First-principles data

## PdAuIn2 (P-3m1, no. 164)
r2SCAN results
a-axis length: 4.237 Å
length of lattice vector c: 5.493 Å
mass density: 10.36 g/cm3
average nearest-neighbor distance ⟨dNN⟩: 2.754 Å

## PbMoF6 (R-3)
PBEsol results
a-axis length: 5.808 Å
length of lattice vector c: 15.34 Å
mass density: 4.638 g/cm3
average nearest-neighbor distance ⟨dNN⟩: 2.016 Å

## C14H16N2O6 (P-1, no. 2)
r2SCAN+D3(BJ) results
a-axis length: 4.081 Å
lattice parameter b: 8.744 Å
length of lattice vector c: 9.433 Å
mass density: 1.583 g/cm3
average nearest-neighbor distance ⟨dNN⟩: 1.173 Å
minimum first-shell coordination distance d_min of H: 1.007 Å

## Y3Ru2Zn4 (C2/m), +3% biaxial strain in the (001) plane
r2SCAN results
a-axis length: 11.18 Å
lattice parameter b: 4.259 Å
length of lattice vector c: 8.370 Å
mass density: 6.746 g/cm3
average nearest-neighbor distance ⟨dNN⟩: 2.670 Å
minimum first-shell coordination distance d_min of Y: 2.880 Å

## W3ZrS7Te (P3m1, no. 156)
r2SCAN+D3(BJ) results
a-axis length: 3.302 Å
length of lattice vector c: 25.14 Å
mass density: 6.959 g/cm3
average nearest-neighbor distance ⟨dNN⟩: 2.474 Å
minimum first-shell coordination distance d_min of S: 2.414 Å
longest S–X distance (X = first-shell neighbor): 2.514 Å

## Fe2Pt5Zn (I4/mmm), no spin
r2SCAN results
a-axis length: 3.799 Å
length of lattice vector c: 15.27 Å
mass density: 17.36 g/cm3
average nearest-neighbor distance ⟨dNN⟩: 2.596 Å

## SbCl5 (P63/mmc)
HSE06+D3 results
a-axis length: 7.567 Å
length of lattice vector c: 8.052 Å
mass density: 2.487 g/cm3
average nearest-neighbor distance ⟨dNN⟩: 2.313 Å
minimum first-shell coordination distance d_min of Sb: 2.296 Å
longest Sb–X distance (X = first-shell neighbor): 2.346 Å
experimental value: a = 7.49, c = 8.01 Å (hexagonal)

## VIrCoGa (F-43m, no. 216)
r2SCAN results
a-axis length: 5.935 Å
mass density: 11.81 g/cm3
average nearest-neighbor distance ⟨dNN⟩: 2.570 Å